Compound; Space group; System; Functional; Result
HfTaAs; Pnma; (112) surface; r²SCAN; specific surface energy 1.9 J/m^2
monoclinic Ba2Ag2Te3; C2/m, #12; -; HSE06; calculated band-gap energy 1.9 eV